| crystal | space group | system | method | remark | result |
|---|---|---|---|---|---|
| MgZn4CdO6 | P3m1 | biaxially strained by +1.6% in the (0001) plane, cell otherwise fixed | PBEsol | doubtful: it includes the strain energy of another functional's geometry | energy relative to the unstrained cell 16.17 meV/atom |
| ZnSnO3 | C2/m | +2.4% uniaxial strain along [010] | r2SCAN | - | energy relative to the unstrained cell 4.983 meV/atom; uniaxial stress, positive in tension 5.433 GPa |
| GaAlPSb | P3m1 | +1% biaxial strain in the (0001) plane | PET-OMAD-S (machine-learned potential) | - | energy relative to the unstrained cell 1.818 meV/atom; mean in-plane stress, positive in tension 1.175 GPa |
| Hf2ZrNb2N5 | R-3m | +2% biaxial strain in the (0001) plane | MACE-MPA-0 (machine-learned potential) | - | energy relative to the unstrained cell 9.240 meV/atom; mean in-plane stress, positive in tension 6.411 GPa |
| Ga2Al2P3As | Amm2 | +2.4% strain along [010], no Poisson relaxation | PBEsol+D3 | - | energy relative to the unstrained cell 5.584 meV/atom; uniaxial stress, positive in tension 3.569 GPa |
| HfTiN | Cmmm | under uniaxial strain of -3% in the [010] direction | PET-OMAD-S (machine-learned potential) | - | energy relative to the unstrained cell 13.18 meV/atom; uniaxial stress, positive in tension -10.54 GPa |
| Fe5Co4Ni | Cmmm | biaxially strained by +2.4% in the (001) plane, cell otherwise fixed | PBEsol | doubtful | energy relative to the unstrained cell 16.04 meV/atom |
| Ta3NbO10 | Pm | +0.5% uniaxial strain along [010] | PBE | - | energy relative to the unstrained cell 0.618 meV/atom; uniaxial stress, positive in tension 3.135 GPa |